{"compound": "SrCu2O2(100) [I4_1/amd]/GeSb2Te4(0001) [R-3m]", "method": "r2SCAN+rVV10", "work of separation W_sep [J/m2]": 0.59, "shortest interatomic distance across the interface [Å]": 2.49, "interface dipole Δ [eV]": -0.44}
{"compound": "Fm-3m LaS(100) on I-42m V3S(110)", "method": "r2SCAN+rVV10", "work of separation W_sep [J/m2]": 1.98, "shortest interatomic distance across the interface [Å]": 2.35, "contact potential Vc [eV]": -1.59}
{"compound": "Pb(111) on W2C(101) (ζ-Fe2N structure)", "method": "r2SCAN+rVV10", "work of separation W_sep [J/m2]": 2.07, "metal–substrate work of adhesion Wa (not exceeding 2σ_metal) [J/m2]": 0.93, "wetting angle [°]": 0, "interlayer distance at the interface [Å]": 2.17}
{"compound": "LaFeO3(100) [Pnma]/BaTiO3(010) [Amm2]", "method": "r2SCAN+rVV10", "work of separation W_sep [J/m2]": 2.80, "shortest interatomic distance across the interface [Å]": 1.92, "interface dipole Δ [eV]": 0.28}
{"compound": "ZnAs(010) [Pbca]/Si3N4(10-10) [P6_3/m]", "method": "r2SCAN+rVV10", "work of separation W_sep [J/m2]": 2.23, "shortest interatomic distance across the interface [Å]": 2.05, "interface dipole Δ [eV]": -0.34}
{"compound": "Ga2AsP(100) [P-4m2] [zincblende (110)]/Ca3SnO(110) [Pm-3m]", "method": "r2SCAN+rVV10", "work of separation W_sep [J/m2]": 1.37, "shortest interatomic distance across the interface [Å]": 2.58, "interface dipole Δ [eV]": 2.65}
{"compound": "AlGaAs2(100) [P-4m2] [zincblende (110)]/SiSe2(010) [Ibam]", "method": "r2SCAN+rVV10", "work of separation W_sep [J/m2]": 0.16, "shortest interatomic distance across the interface [Å]": 3.55, "interface dipole Δ [eV]": 0.14}
{"compound": "Hf3Al3C5(0001) [P6_3/mmc]/Nb3B2(110) [P4/mbm]", "method": "r2SCAN+rVV10", "work of separation W_sep [J/m2]": 3.65, "shortest interatomic distance across the interface [Å]": 2.65, "contact potential Vc [eV]": -1.76}
{"compound": "I4/mmm ZrH2(101) on C2/m GaTe(20-1)", "method": "r2SCAN+rVV10", "remark": "this method failed a lab check: work of separation", "work of separation W_sep [J/m2]": 0.45}
{"compound": "YPt3(100) [Pm-3m]/Cu2ZnGeSe4(001) [I-42m]", "method": "r2SCAN+rVV10", "remark": "this method failed a lab check: work of separation", "work of separation W_sep [J/m2]": 1.74}
{"compound": "F-43m BeS(110) on Pmc21 ScAlN2(110) [wurtzite (10-10)]", "method": "r2SCAN+rVV10", "work of separation W_sep [J/m2]": 2.34, "shortest interatomic distance across the interface [Å]": 1.66, "interface dipole Δ [eV]": 2.32}
{"compound": "Sb2Te3(0001) [R-3m]/La2Hf2O7(110) [Fd-3m]", "method": "r2SCAN+rVV10", "work of separation W_sep [J/m2]": 0.27, "shortest interatomic distance across the interface [Å]": 3.20, "interface dipole Δ [eV]": -0.02}
{"compound": "Ga2Se3(010) [Cc]/Ar(100) [Fm-3m]", "method": "r2SCAN+rVV10", "work of separation W_sep [J/m2]": 0.09, "shortest interatomic distance across the interface [Å]": 3.77, "interface dipole Δ [eV]": 0.10}
{"compound": "AlInAs2(112) [P-4m2] [zincblende (110)]/AlInP2(112) [P-4m2] [zincblende (110)], fit 2", "method": "r2SCAN+rVV10", "ideal work of separation [J/m2]": 1.83, "shortest interatomic distance across the interface [Å]": 2.38, "interface dipole Δ [eV]": -0.05}
{"compound": "Bi2Al4O9(010) [Pbam]/AlP(110) [F-43m]", "method": "r2SCAN+rVV10", "work of separation W_sep [J/m2]": 0.79, "shortest interatomic distance across the interface [Å]": 1.77, "interface dipole Δ [eV]": -1.27}
{"compound": "TiO2(100) [P4_2/mnm]/CaMg2N2(0001) [P-3m1]", "method": "r2SCAN+rVV10", "work of separation W_sep [J/m2]": 1.01, "shortest interatomic distance across the interface [Å]": 2.02, "interface dipole Δ [eV]": 1.71}
{"compound": "C(100) [Fd-3m]/HfO2(001) [P4_2/nmc]", "method": "r2SCAN+rVV10", "work of separation W_sep [J/m2]": 3.06, "shortest interatomic distance across the interface [Å]": 1.43, "interface dipole Δ [eV]": 1.03}
{"compound": "Fm-3m TbAs(100) on P63/mcm Sc5Ge3(10-10)", "method": "r2SCAN+rVV10", "work of separation W_sep [J/m2]": 1.82, "shortest interatomic distance across the interface [Å]": 2.69, "contact potential Vc [eV]": 0.83}
{"compound": "TaTe2(20-1) [C2/m]/Cr2AlC(0001) [P6_3/mmc]", "method": "r2SCAN+rVV10", "work of separation W_sep [J/m2]": 2.01, "shortest interatomic distance across the interface [Å]": 2.51, "contact potential Vc [eV]": 0.20}
{"compound": "P63/mmc Pr(0001) on I4/mmm MoSi2(001)", "method": "r2SCAN+rVV10", "work of separation W_sep [J/m2]": 3.45, "shortest interatomic distance across the interface [Å]": 2.90, "contact potential Vc [eV]": -1.22}
{"compound": "RuSi(110) [P2_13]/SiO2(01-11) [P3_221]", "method": "r2SCAN+rVV10", "work of separation W_sep [J/m2]": 1.39, "shortest interatomic distance across the interface [Å]": 1.67, "interface dipole Δ [eV]": 0.22}
{"compound": "Fd-3m C(100) on Pca21 ZrO2(100)", "method": "r2SCAN+rVV10", "work of separation W_sep [J/m2]": 2.82, "shortest interatomic distance across the interface [Å]": 1.43, "interface dipole Δ [eV]": 1.55}
{"compound": "I-42d CuAlSe2(101) on I-42d CuInS2(101)", "method": "r2SCAN+rVV10", "ideal work of separation [J/m2]": 1.38, "shortest interatomic distance across the interface [Å]": 2.25, "interface dipole Δ [eV]": -0.19}
{"compound": "ZnAl2Te4(001) [I-4]/FeSi(100) [P2_13]", "method": "r2SCAN+rVV10", "work of separation W_sep [J/m2]": 1.68, "shortest interatomic distance across the interface [Å]": 2.33, "interface dipole Δ [eV]": 0.59}
{"compound": "HfGe2(010) [Cmcm]/Cd(0001) [P6_3/mmc]", "method": "r2SCAN+rVV10", "work of separation W_sep [J/m2]": 1.63, "shortest interatomic distance across the interface [Å]": 2.87, "contact potential Vc [eV]": 0.07}
{"compound": "Mg2GeO4(110) [Fd-3m]/KNbO3(010) [Amm2]", "method": "r2SCAN+rVV10", "work of separation W_sep [J/m2]": 2.98, "shortest interatomic distance across the interface [Å]": 1.79, "interface dipole Δ [eV]": 0.99}
{"compound": "R3c LiNbO3(11-20) on P3121 Te(10-10)", "method": "r2SCAN+rVV10", "work of separation W_sep [J/m2]": 0.30, "shortest interatomic distance across the interface [Å]": 2.72, "interface dipole Δ [eV]": 0.44}
{"compound": "Pm-3m NiAl(110) on Pnma LaScO3(100)", "method": "r2SCAN+rVV10", "remark": "this method failed a lab check: work of separation", "work of separation W_sep [J/m2]": 1.55}
{"compound": "Zr(0001) in contact with KBr(110)", "method": "r2SCAN+rVV10", "remark": "this method failed a lab check: a work of adhesion's change between two substrates", "work of separation W_sep [J/m2]": 0.65, "metal–substrate work of adhesion Wa (not exceeding 2σ_metal) [J/m2]": 0.65, "wetting angle [°]": 132}
{"compound": "Ca(111) in contact with β-gallia-type Ga2O3(100)", "method": "r2SCAN+rVV10", "remark": "this method failed its lab check", "work of separation W_sep [J/m2]": 1.53, "metal–substrate work of adhesion Wa (not exceeding 2σ_metal) [J/m2]": 1.12, "wetting angle [°]": 0}
{"compound": "Zn2SiO4(21-31) [R-3]/SiO2(101) [I-42d]", "method": "r2SCAN+rVV10", "work of separation W_sep [J/m2]": 1.23, "shortest interatomic distance across the interface [Å]": 1.61, "interface dipole Δ [eV]": -0.34}
{"compound": "Cu2CdSiTe4(110) [I-42m]/CsGeI3(11-20) [R3m]", "method": "r2SCAN+rVV10", "work of separation W_sep [J/m2]": 0.42, "shortest interatomic distance across the interface [Å]": 2.46, "interface dipole Δ [eV]": -0.08}